Calculated properties

Crystal	System	Theory	Remark	Bader charge of the attacked Ta [e]	Bader charge of the leaving O [e]	Bader charge of the molecule's O [e]	Bader charge of the transferred H [e]
Ta₂O₅ glass	reaction Ta-O + H2O → Ta-OH + H-O of one molecule with one Ta-O bond, transition state for one 1.85 Å Ta–O bond chosen for a low TS energy, attacked Ta bonded to 5 O, leaving O bonded to 2 Ta with a bond angle of 134°	r2SCAN+rVV10	a learned potential made the glass; other bonds change too; the attacked bond doesn't fully break; a higher saddle may lie on the way	2.93	-1.23	-1.32	0.64